Simulation summary

1. Hf₄P₂Se₃SCl₂, two-dimensional (2D) nanosheet: HSE (remark: doubtful: it includes the strain energy of another functional's geometry) energy of mixing from Hf2PS2Cl and Hf2PSe2Cl as such sheets 0.737 meV/atom